Calculated properties

formula & space group & system & theory & remark & result \\
\hline
Ru(0001)-p(2×2)-O (θ = 1/4, hcp sites) & - & O atom (bonded to H and S; donating an H bond to O) of intact adsorbed MeSO3H, coverage 0.99 per nm² & r2SCAN ΔSCF on r2SCAN+rVV10 geometries & not checked against measurements; at best metastable, as a reacted form is lower & core-level O 1s binding-energy shift (relative to O bonded to H and S in gaseous MeSO3H, after adding the adsorbate-free surface's work function) -2.01 eV; initial-state part of the O 1s shift (relative to O bonded to H and S in gaseous MeSO3H, after adding the adsorbate-free surface's work function) 0.18 eV; final-state (screening) part of the O 1s shift (relative to O bonded to H and S in gaseous MeSO3H, after adding the adsorbate-free surface's work function) -2.19 eV \\
InGaZnO4 (amorphous, low density, 5.24 g/cm³) & - & O atom (neighbours Ga at 1.83 Å (which has 4 O), Zn at 1.90 Å (3 O), In at 2.08 Å (6 O); 2.93 Å from the defect) at an O vacancy (charge 0; the missing O was bonded to 2 Ga and 2 Zn; nearest metals Ga at 1.5 Å, Ga at 1.6 Å, Zn at 2.5 Å, Zn at 3.3 Å and Zn at 3.6 Å) & HSE06 ΔSCF on r2SCAN geometries & not checked against measurements; a learned potential made the glass & core-level O 1s binding-energy shift (relative to its element's mean in the defect-free film) -0.61 eV \\
zinc-blende SiGe & F-43m & interstitial H next to interstitial O, an ordered alloy, charge +1, atom: O with 1 H at 0.98 Å, 1 Si at 1.73 Å and 1 Ge at 1.94 Å, part of the defect & r2SCAN ΔSCF & such values missed their lab check; one k-point can split like atoms by about 0.3 eV & core-level O 1s binding-energy shift (relative to interstitial O at charge 0) 3.01 eV; initial-state part of the O 1s shift (relative to interstitial O at charge 0) 2.67 eV; final-state (screening) part of the O 1s shift (relative to interstitial O at charge 0) 0.34 eV \\
TiN(111), with a full layer of O in the places of the next N, and H on one O in three & - & O atom (bonded to N, and to Ti of the surface) of intact adsorbed NO, coverage 1.08 per nm² & PBEsol ΔSCF on r2SCAN+rVV10 geometries & not checked against measurements; an idealized termination; a bond of the surface opens & core-level O 1s binding-energy shift (relative to O bonded to 2 H in gaseous H2O, after adding the adsorbate-free surface's work function) -5.35 eV \\
bare (10-10) face of GaN & - & O atom (in CH3O; bonded to C, and to Ga of the surface) of reacted MeOH (split into CH3O (on Ga) and H (on N)), coverage 1.01 per nm² & PBEsol ΔSCF on r2SCAN+rVV10 geometries & not checked against measurements; other products may be lower & core-level O 1s binding-energy shift (relative to O bonded to H and C in gaseous MeOH) -3.65 eV \\
wurtzite AlN & P63mc & O on N's site next to a vacancy of Al, charge -2, atom: O with 3 Al at 1.81 to 1.82 Å, part of the defect & PBEsol ΔSCF on r2SCAN geometries & such values missed their lab check & core-level O 1s binding-energy shift (relative to O on N's site at charge +1) -2.43 eV \\
amorphous In-Ga oxide (In:Ga = 3:1) & - & O atom (of a hydroxyl; neighbours In at 2.25 Å (which has 6 O), Ga at 2.28 Å (5 O), In at 2.29 Å (4 O); H at 1.003 Å; 1.0 Å from the defect) at interstitial H (charge -1; as a hydroxyl; nearest metals In at 2.6 Å, In at 2.6 Å, In at 2.7 Å, Ga at 2.8 Å and Ga at 2.9 Å) & HSE06 ΔSCF on r2SCAN geometries & a learned potential made the glass; it may ionize in a larger cell; metals trap two of the electrons, and in HSE06 such forms are almost never as stable as charge +1; without the cell's charged background, about 0.2 eV higher per unit of positive charge & core-level O 1s binding-energy shift (relative to its element's mean in the defect-free film) 0.78 eV \\
Al2O3/In0.5Ga0.5As(001) stack (cation-terminated substrate) & - & O atom (bonded to 3 Al at 1.80 to 1.96 Å; 2.7 Å from the defect's centre; 2.6 Å into the amorphous Al2O3 from the interface) at an O vacancy (charge +2; 3.3 Å into the amorphous Al2O3 from the interface) in a stack & HSE06 ΔSCF & atoms' shifts narrowly missed their lab check; one small model of the interface; the alloy is an ordered stand-in & core-level O 1s binding-energy shift (relative to the same atom without the defect) 1.61 eV \\